We ran CCSD(T)//ωB97X-D3(BJ) on the gas-phase dissociative ionization e⁻ + GaMeBr → GaBr + CH3⁺ + 2 e⁻ (remark: not checked against measurements) and found that its thermochemical onset at 0 K is 10.64 eV.